one-shot HSE06 on r2SCAN+rVV10 orbitals and geometries predicts that a freestanding (001)-oriented nonpolar Pbcn Hf₀.₅Zr₀.₅O₂ thin film with a thickness of 4 cation layers (indexed on a 5.0 × 5.7 × 5.2 Å cell, Hf and Zr in alternate planes, bare) (remark: not checked against measurements; the k-mesh can miss a band edge) has an E_vac − E_VBM averaged over both surfaces of 7.66 eV, an E_vac − E_CBM averaged over both faces of 2.49 eV and a computed bandgap energy (counting any surface states) of 5.17 eV.
PBEsol ΔSCF on r2SCAN+rVV10 geometries gives a Cl atom (bonded to 3 Rh of the surface; one of 2 alike) of reacted InCl3 (split into ClIn (on Rh) and 2 × Cl (on Rh)) on clean Rh(111) surface (coverage 1.01 per nm²) (remark: not checked against measurements; other products may be lower) a chemical shift of the chlorine 2p3/2 binding energy relative to chlorine bonded to indium in InCl₃ vapour, corrected by adding the work function of the adsorbate-free surface of -1.90 eV.